Simulation summary

Within r2SCAN+rVV10, tetragonal ordered BeTe<sub>0.6</sub>Se<sub>0.4</sub> in I-4m2, no. 119 is found to have a static permittivity ε<sub>s</sub> in the screened Coulomb potential of a point charge of 8.1. Within r2SCAN, CsCuS4 in P212121 is found to have a static permittivity ε<sub>s</sub> in the screened Coulomb potential of a point charge of 6.9. Within r2SCAN, monoclinic Mg<sub>6</sub>Se<sub>5</sub>S in C2/m, no. 12 is found to have a static permittivity ε<sub>s</sub> in the screened Coulomb potential of a point charge of 17.1. cubic CdO<sub>2</sub> in Pa-3, no. 205 was studied in r2SCAN, where its static permittivity ε<sub>s</sub> in the screened Coulomb potential of a point charge equals 9.2. CaV2O6 in C2/m was studied in r2SCAN, where its static permittivity ε<sub>s</sub> in the screened Coulomb potential of a point charge equals 10.6. Within r2SCAN, monoclinic CoSi<sub>3</sub>P<sub>3</sub> in P2<sub>1</sub>, no. 4 is found to have a static permittivity ε<sub>s</sub> in the screened Coulomb potential of a point charge of 19.6. monoclinic HgIn<sub>2</sub>Se<sub>3</sub> in C2/m, no. 12 was studied in r2SCAN+rVV10, where its static permittivity ε<sub>s</sub> in the screened Coulomb potential of a point charge equals 10.4. Within r2SCAN+rVV10, CsAlTe2 in I4/mcm is found to have a static permittivity ε<sub>s</sub> in the screened Coulomb potential of a point charge of 7.6. Within r2SCAN+rVV10, orthorhombic KBaVS<sub>4</sub> in Pnma, no. 62 is found to have a static permittivity ε<sub>s</sub> in the screened Coulomb potential of a point charge of 11.4. tetragonal ordered Cu<sub>3</sub>Ta<sub>0.5</sub>Nb<sub>0.5</sub>Te<sub>4</sub> in P-4m2, no. 115 was studied in r2SCAN+rVV10, where its static permittivity ε<sub>s</sub> in the screened Coulomb potential of a point charge equals 9.5. chalcopyrite CuAlTe<sub>2</sub> was studied in r2SCAN+rVV10, where its static permittivity ε<sub>s</sub> in the screened Coulomb potential of a point charge equals 10.1. Within r2SCAN, orthorhombic KCu<sub>2</sub>NbSe<sub>4</sub> in Ama2, no. 40 is found to have a static permittivity ε<sub>s</sub> in the screened Coulomb potential of a point charge of 11.7. Rb2TiO3 in Cmce was studied in r2SCAN, where its static permittivity ε<sub>s</sub> in the screened Coulomb potential of a point charge equals 7.7. monoclinic Ba<sub>2</sub>SiSe<sub>4</sub> in P2<sub>1</sub>/m, no. 11 was studied in r2SCAN+rVV10, where its static permittivity ε<sub>s</sub> in the screened Coulomb potential of a point charge equals 12.6. Within r2SCAN+rVV10, defect chalcopyrite HgGa2Te4 in I-4 is found to have a static permittivity ε<sub>s</sub> in the screened Coulomb potential of a point charge of 13.8. monoclinic Ge<sub>3</sub>As<sub>2</sub>P in C2/m, no. 12 was studied in r2SCAN, where its static permittivity ε<sub>s</sub> in the screened Coulomb potential of a point charge equals 10.9. Within r2SCAN, orthorhombic La<sub>2</sub>TiO<sub>5</sub> in Pnma, no. 62 is found to have a static permittivity ε<sub>s</sub> in the screened Coulomb potential of a point charge of 27.0. cubic ordered Ga<sub>0.875</sub>Al<sub>0.125</sub>P in F-43m, no. 216 was studied in r2SCAN, where its static permittivity ε<sub>s</sub> in the screened Coulomb potential of a point charge equals 11.2. orthorhombic PbSO<sub>3</sub> in Pnma, no. 62 was studied in r2SCAN, where its static permittivity ε<sub>s</sub> in the screened Coulomb potential of a point charge equals 27.8. Within r2SCAN+rVV10, cubic Zn<sub>3</sub>BeTe<sub>4</sub> in P-43m, no. 215 is found to have a static permittivity ε<sub>s</sub> in the screened Coulomb potential of a point charge of 9.8. monoclinic Mg<sub>5</sub>CdS<sub>6</sub> in C2/m, no. 12 was studied in r2SCAN+rVV10, where its static permittivity ε<sub>s</sub> in the screened Coulomb potential of a point charge equals 15.9. Within r2SCAN+rVV10, monoclinic Sc<sub>2</sub>Se<sub>2</sub>S in C2/m, no. 12 is found to have a static permittivity ε<sub>s</sub> in the screened Coulomb potential of a point charge of 21.6. Within r2SCAN, trigonal YSc<sub>2</sub>N<sub>3</sub> in P-3m1, no. 164 is found to have a static permittivity ε<sub>s</sub> in the screened Coulomb potential of a point charge of 59.2. Within r2SCAN, trigonal Ba<sub>4</sub>Nb<sub>2</sub>O<sub>9</sub> in P321, no. 150 is found to have a static permittivity ε<sub>s</sub> in the screened Coulomb potential of a point charge of 16.8. SiSeS in Ima2 was studied in r2SCAN+rVV10, where its static permittivity ε<sub>s</sub> in the screened Coulomb potential of a point charge equals 5.2. trigonal Ge<sub>3</sub>TeSe<sub>2</sub> in P3m1, no. 156 was studied in r2SCAN+rVV10, where its static permittivity ε<sub>s</sub> in the screened Coulomb potential of a point charge equals 70.7. SrCa5O6 in C2/m was studied in r2SCAN, where its static permittivity ε<sub>s</sub> in the screened Coulomb potential of a point charge equals 15.3. Within r2SCAN, monoclinic SmNbO<sub>4</sub> is found to have a static permittivity ε<sub>s</sub> in the screened Coulomb potential of a point charge of 18.6. monoclinic TiSi<sub>2</sub>O<sub>6</sub> in C2, no. 5 was studied in r2SCAN, where its static permittivity ε<sub>s</sub> in the screened Coulomb potential of a point charge equals 5.4.